Computed values

compound & symmetry & functional & calculated E$_{g}$ [eV] \\
\hline
monoclinic BaSr$_{2}$TeS$_{2}$ & Cc, #9 & mBJ & 2.83 \\